First-principles data

ordered Sn3Te0.5Se0.5 in #25, under biaxial strain of +1.6% in the (010) plane; LDA; avg. in-plane stress (+ = tension): 2.134 GPa
Sc3CoAg2 in P4/mmm, +0.75% biaxial strain in the (001) plane; PBEsol; avg. in-plane stress (+ = tension): 0.854 GPa
MgCoNi3O8 in #166, +3% biaxial (11-20) strain at constant perpendicular cell length; HSE06; avg. in-plane stress (+ = tension): 6.818 GPa
BaCu2O2 in I41/amd, +3% biaxial strain in the (110) plane, other dimensions held; r2SCAN; avg. in-plane stress (+ = tension): 4.731 GPa
YNiSb in #216, under biaxial strain of +0.8% in the (001) plane; PBEsol (remark: doubtful); avg. in-plane stress (+ = tension): 1.799 GPa
ordered In0.625Ga0.375Te in #6, under biaxial strain of +0.5% in the (001) plane; LDA; avg. in-plane stress (+ = tension): 0.472 GPa
Ba3IrO6 in #12, under biaxial strain of +1.2% in the (010) plane; HSE06; avg. in-plane stress (+ = tension): 1.685 GPa
CoCu6Al7 in #10, under biaxial strain of +1.5% in the (001) plane; PBEsol; avg. in-plane stress (+ = tension): 1.567 GPa
La6AgAuO12 in #12, under biaxial strain of -3% in the (001) plane; r2SCAN; avg. in-plane stress (+ = tension): -8.330 GPa
Sr2CuPd3P4 in #115, under biaxial strain of +1.5% in the (001) plane; PBEsol; avg. in-plane stress (+ = tension): 2.144 GPa
Sb3S3O2 in #139, under biaxial strain of -4.5% in the (001) plane; rev-vdW-DF2; avg. in-plane stress (+ = tension): -10.19 GPa
Au5Sn in R32, -1.5% biaxial strain in the (0001) plane; PBEsol; avg. in-plane stress (+ = tension): -3.445 GPa
SnPbSeTe in P4/nmm, +1.5% biaxial strain in the (001) plane, other dimensions held; rev-vdW-DF2; avg. in-plane stress (+ = tension): 1.755 GPa
Bi2TeO6 in #41, +1.5% biaxial (001) strain at constant perpendicular cell length; r2SCAN; avg. in-plane stress (+ = tension): 3.619 GPa
CaCoF5 in #12, -3% biaxial (001) strain at constant perpendicular cell length; r2SCAN (remark: doubtful: a control may not isolate what it is meant to, or may not be quite as described); avg. in-plane stress (+ = tension): -8.110 GPa
LaYSn2Sb2O12 in #157, under biaxial strain of +2.25% in the (0001) plane; r2SCAN; avg. in-plane stress (+ = tension): 6.292 GPa
Y2ZrIr3 in P4/mmm, +2% biaxial strain in the (001) plane; PBEsol; avg. in-plane stress (+ = tension): 3.708 GPa
Hf3TiC2S2 in #164, under biaxial strain of +2.4% in the (0001) plane; r2SCAN; avg. in-plane stress (+ = tension): 8.239 GPa
InBi (indium bismuthide) in #129, under biaxial strain of -2.4% in the (100) plane; MS0; avg. in-plane stress (+ = tension): -1.182 GPa
In2AlN2As in P3m1, -2% biaxial strain in the (0001) plane; r2SCAN; avg. in-plane stress (+ = tension): -3.939 GPa
Sc2ZnSb4 in #115, under biaxial strain of +1.6% in the (001) plane; vdW-DF2; avg. in-plane stress (+ = tension): 0.966 GPa
SrRuFeO6 in P-31c, -4.5% biaxial strain in the (0001) plane; PBEsol (remark: doubtful); avg. in-plane stress (+ = tension): -11.38 GPa
ordered Mg0.25Cd0.75O in #47, +3% biaxial (001) strain at constant perpendicular cell length; r2SCAN; avg. in-plane stress (+ = tension): 8.813 GPa
Ba4Mg4AsP3O2 in #38, -4.5% biaxial (010) strain at constant perpendicular cell length; r2SCAN; avg. in-plane stress (+ = tension): -7.559 GPa
Ba3Be3As2PH3 in #146, +2.4% biaxial (10-10) strain at constant perpendicular cell length; r2SCAN; avg. in-plane stress (+ = tension): 3.038 GPa
Sb2InSn in P4/mmm, -2% biaxial strain in the (001) plane; r2SCAN; avg. in-plane stress (+ = tension): -3.407 GPa
In2Ga2SeTe3 in R3m, -3.6% biaxial strain in the (0001) plane; r2SCAN; avg. in-plane stress (+ = tension): -3.081 GPa
Ba6SnO8 in #225, under biaxial strain of -3% in the (001) plane; r2SCAN; avg. in-plane stress (+ = tension): -5.252 GPa
ordered InAs0.875Sb0.125 in #115, under biaxial strain of +3.6% in the (001) plane; r2SCAN; avg. in-plane stress (+ = tension): 2.357 GPa
Pd5PbAs in P4/mmm, -0.8% biaxial strain in the (001) plane; r2SCAN; avg. in-plane stress (+ = tension): -1.643 GPa
Ta2W3C2N3 in Amm2, -4.5% biaxial strain in the (010) plane; r2SCAN; avg. in-plane stress (+ = tension): -45.19 GPa
CdSe (cadmium selenide) in #136, +4.5% biaxial (100) strain at constant perpendicular cell length; PBEsol; avg. in-plane stress (+ = tension): 4.160 GPa